compound	space group	case	method	result
SiGe₅Sb₈	#6	-	r2SCAN meta-GGA	electronic density of states near the Fermi level (within about 0.4 eV) 0.310 states/eV per atom
Cu₄SnSiO₈	#10	(001) in-plane biaxial strain of +1.5%	DFT (PBE)	electronic density of states near the Fermi level (within about 0.4 eV) 0.550 states/eV per atom; elastic strain energy 3.073 meV per atom; mean in-plane normal stress in the tension-positive convention 3.109 GPa
ReMoTe₄	#6	-	r2SCAN+rVV10+SOC	electronic density of states near the Fermi level (within about 0.4 eV) 0.436 states/eV per atom
ZrTi3Se8	Cmmm	-	DFT (PBE)	electronic density of states near the Fermi level (within about 0.4 eV) 0.289 states/eV per atom